With r2SCAN, we obtain for V3Al2N [No. 213] a bulk modulus B_0 of 207 GPa. With r²SCAN+rVV10, we obtain for Ba3P3I2 [No. 62] a fraction of daylight transmitted by a 10-nm-thick film of 81 %, a bandwidth of hyperbolic dispersion of 0.45 eV and a ⟨ε_2^inter⟩ (800–2500 nm) of 1.1. With r2SCAN, we obtain for Y5IrIn2 [No. 62] an Y-4d N(E_F) per eV per Y atom of 0.55, an Ir-5d N(E_F) per eV per Ir atom of 0.11, an In-5s N(E_F) per eV per In atom of 0.009 and an In-5p N(E_F) per eV per In atom of 0.41. With HSE06, we obtain for Ag5HgSbO6 [No. 163] a computed minimum vertical gap between the valence and conduction bands of 0.67 eV, a computed E_gap with SO coupling of 0.64 eV and a computed minimum direct band gap with spin-orbit coupling of 0.64 eV.